Simulation summary

ωB97M-V/SMD//B3LYP-D4 with no outer waters run on aqueous C6H6O7²⁻, singlet, closed by a hydrogen bond from an acidic OH to another of its oxygens, protonated at alcohol O and carboxyl O; ligand, in any protonation state: citrate finished: IAO charge on the most negative donor atom = -0.75 e, IAO charge on the most positive H = 0.376 e
ωB97M-V/SMD//B3LYP-D4 with no outer waters run on reaction [Co(H₂O)₆]²⁺ + C₃H₆NO₃⁻ ⇌ [Co(C₃H₆NO₃)(H₂O)₄]⁺ + 2 H₂O in aqueous solution, ligand, in any protonation state: L-serinate (remark: this method missed its lab check; the method's mean absolute error on like measurements is 8.1 log units) finished: log K for binding at 25 °C = 13.1, standard reaction Gibbs energy at 25 °C = -74.7 kJ/mol
HSE06 on r2SCAN geometries run on amorphous InGaZnO_x (In/Ga/Zn molar ratio 3/2/1), Ga atom (bonded to 4 O at 1.82 to 1.89 Å), pristine, quenched model 1 (remark: such values missed their lab check; a learned potential made the glass) finished: ⁷¹Ga quadrupolar coupling constant C_Q = -12.0 MHz
r2SCAN run on H_i in a-In-Zn-O (In:Zn = 1:3), averaged across sites (remark: a learned potential made the glass; not checked against measurements; leaves out levels buried in the valence band, so may be too shallow; some of its traps are shallow in r2SCAN, and may ionise in a larger cell) finished: filled Kohn-Sham defect level relative to the conduction band minimum (charge -1, as a hydroxyl beside two trapped electrons) = 0.11 eV
LC-ωPBE-D3(BJ)/SMD//B3LYP-D4 with no outer waters run on aqueous complex formation ([Ni(H₂O)₆]^2+ + SO₃^2- = [Ni(SO₃)(H₂O)₅] + H₂O), ligand, in any protonation state: sulfite (remark: the same calculation in ωB97M-V/SMD missed its lab check; the method's mean absolute error on like measurements is 8.8 log units) finished: log K for binding at 25 °C = 17.0
optB88-vdW//r2SCAN+rVV10 run on amorphous SiO₂ with 4.1 OH/nm², reaction [C2H3O2]* + Mo(CO)6 → [C2H3O2]Mo(CO)5* + CO at a full inhibitor layer of acetic acid (bound by AcOH + OH* → C2H3O2* + H2O; 3.4 per nm²), cell footprint 1.45 nm² (remark: not checked against measurements; from a constrained structure, not a true saddle; one patch of a glass that a learned potential made; the slab has a lower form) finished: ETS relative to the separated reactants = 0.56 eV, activation barrier relative to the adsorbed state = 1.40 eV
ωB97X-D3(BJ) run on gas-phase abstraction Rh(Me-amd)(CO)2 + OH → Rh(CH3NC(CH3)NCH2)(CO)2 + H2O, Me-amd: N,N'-dimethylacetamidinate finished: d(C-H) for the reacting bond of reactant 1 = 1.10 Å, first-reactant Mayer bond order for the C–H bond that undergoes reaction = 0.96, atomic charge of Rh in the first reactant from Hirshfeld population analysis = 0.22 e, Hirshfeld charge of the reaction-site C atom in the first reactant = -0.07 e
r2SCAN run on interstitial F at the (111) twin boundary in MnP-type NiSi, most stable site, one solute atom per 1.14 nm² finished: nearest Si neighbour distance from the F solute = 1.76 Å, nearest Ni neighbour distance from the F solute = 2.15 Å, Bader partial charge of the F impurity atom = -0.99 e, Voronoi atomic volume of segregated F = 13.2 Å^3